Q: What does r2SCAN give for CrMg4LiF12 (P21212, no. 18) (remark: the magnetic order is undecided)?
A: The net moment is 0.17 μB per atom.

Q: What does r2SCAN give for W9FeAl (Cmmm)?
A: The net moment is 0.00 μB per atom.

Task: estimate the HSE06 result for VPaO5 (Pnma, no. 62).
Answer: calculated least direct gap 4.45 eV and calculated band gap with spin-orbit coupling 4.22 eV

Q: What does r2SCAN give for Co8Ge13Te11 (P1, no. 1)?
A: The density is 7.12 g/cm³, the energy above competing phases is 28 meV/atom and the cohesive energy is 3.64 eV/atom.

Task: estimate the r2SCAN result for TiTh3N4 (Pmmm, no. 47).
Answer: volume 15.7 Å³ per atom

Task: estimate the HSE06 result for Si2O3Se (Cm, no. 8).
Answer: calculated band gap 5.05 eV

Task: estimate the r2SCAN result for Al3CoO6 (R3, no. 146).
Answer: bulk modulus 259 GPa

Q: What does r2SCAN give for FeHfSi (P-62m, no. 189)?
A: The calculated band gap is 0.00 eV.